| Crystal | Space group | System | Method | Remark | Result |
|---|---|---|---|---|---|
| vanadium(II) chloride | C2/m, monoclinic | - | DFT-LDA | - | reciprocal of the direction-averaged inverse hole effective mass 2.400 m_0; highest spin moment of any atom 2.870 μ_B |
| Al2GaN2P | P21, monoclinic | uniaxial [100] strain of +2% | DFT (PBE) | - | reciprocal of the direction-averaged inverse hole effective mass 0.475 m_0; strain energy 3.583 meV atom⁻¹; σ (uniaxial, tension positive) 4.291 GPa |
| B2NP | P-6m2, hexagonal | - | DFT-LDA | - | reciprocal of the direction-averaged inverse hole effective mass 0.097 m_0 |
| Al3In2BN6 | Cm, monoclinic | - | r2SCAN meta-GGA | doubtful | reciprocal of the direction-averaged inverse hole effective mass 1.042 m_0 |
| AlZnScO4 | R3m, rhombohedral | -2.4% (0001) biaxial strain | r2SCAN meta-GGA | doubtful | reciprocal of the direction-averaged inverse hole effective mass 1.836 m_0 |
| perovskite potassium zinc fluoride | - | ε = -2.25% along [001], all other strain components zero | r2SCAN meta-GGA | doubtful | reciprocal of the direction-averaged inverse hole effective mass 1.115 m_0 |
| GaBN2 | P-4m2, tetragonal | - | r²SCAN+D4 | - | reciprocal of the direction-averaged inverse hole effective mass 0.537 m_0 |
| Mg2ZnO3 | P-3m1 | +1% biaxial strain in the (11-20) plane | optB88-vdW | - | reciprocal of the direction-averaged inverse hole effective mass 1.129 m_0; strain energy 2.258 meV atom⁻¹; average in-plane stress (σxx + σyy)/2 (tensile > 0) 3.658 GPa |
| lead bromide | P42/mnm, tetragonal | under biaxial strain of +1% in the (001) plane, other dimensions fixed | DFT (PBE) | - | reciprocal of the direction-averaged inverse hole effective mass 0.980 m_0 |
| NbVO5 | Cm | +4.5% shear strain between [010] and [100] | r2SCAN meta-GGA | doubtful | reciprocal of the direction-averaged inverse hole effective mass 2.000 m_0 |
| thortveitite-type indium germanate | - | - | DFT (PBEsol) | - | reciprocal of the direction-averaged inverse hole effective mass 1.203 m_0 |
| Zn5S2SeTe2 | C222 | - | DFT (PBE) | - | reciprocal of the direction-averaged inverse hole effective mass 0.251 m_0; ΔE relative to the Imm2 configuration -0.481 meV atom⁻¹ |
| titanium orthosilicate | F-43m, cubic | applied [110]–[001] shear of +2.4% | r2SCAN meta-GGA | doubtful | reciprocal of the direction-averaged inverse hole effective mass 1.671 m_0 |
| rock-salt RbBr | Fm-3m | -3% uniaxial strain along [001] | DFT-LDA | - | reciprocal of the direction-averaged inverse hole effective mass 1.204 m_0 |
| ordered Sb2Se1.5Te1.5 | Pm, monoclinic | uniaxial [100] strain of -1% | PBE+D3(BJ) | doubtful: the gap is so narrow that the bands may be inverted | reciprocal of the direction-averaged inverse hole effective mass 0.561 m_0 |
| In2SnGeO6 | R3, rhombohedral | - | DFT (PBEsol) | doubtful | reciprocal of the direction-averaged inverse hole effective mass 1.877 m_0 |
| LiNaSb2F12 | R-3m, rhombohedral | - | DFT (PBE) | doubtful | reciprocal of the direction-averaged inverse hole effective mass 4.505 m_0 |
| Al2GaN3 | Immm, orthorhombic | uniaxial [100] strain of +1.6% | DFT (PBEsol) | doubtful | reciprocal of the direction-averaged inverse hole effective mass 0.742 m_0 |
| ordered AlP0.75As0.25 | R3m, rhombohedral | ε = +1% along [11-20], all other strain components zero | DFT (PBEsol) | - | reciprocal of the direction-averaged inverse hole effective mass 0.369 m_0; strain energy 0.929 meV atom⁻¹; σ (uniaxial, tension positive) 1.476 GPa |
| ZnCdCl2Br2 | Cm, monoclinic | +2% (100) biaxial strain | PBE+D3(BJ) | doubtful | reciprocal of the direction-averaged inverse hole effective mass 1.423 m_0 |
| InYSe2Cl2 | - | sheet | GLLB-SC | - | reciprocal of the direction-averaged inverse hole effective mass 0.994 m_0 |
| GaB2As2Sb | P3m1, trigonal | - | DFT-LDA | doubtful: the gap is so narrow that the bands may be inverted | reciprocal of the direction-averaged inverse hole effective mass 0.188 m_0 |
| SrK2H2Br2 | P4/mmm, tetragonal | - | r²SCAN+D3(BJ) | - | reciprocal of the direction-averaged inverse hole effective mass 1.204 m_0 |
| Hf2SnZrSi2O12 | C2, monoclinic | - | DFT (PBE) | doubtful | reciprocal of the direction-averaged inverse hole effective mass 2.899 m_0 |